First-principles data

Task: estimate the HSEsol result for a free-standing 2D crystal of tungsten tin sulfide WSnS4 (remark: doubtful).
Answer: mean density of states in a window of roughly ±0.4 eV centred on E_F 0.282 states/eV per atom

Task: estimate the TASK result for orthorhombic molybdenum cobalt phosphide MoCoP [Pnma, #62].
Answer: mean density of states in a window of roughly ±0.4 eV centred on E_F 0.589 states/eV per atom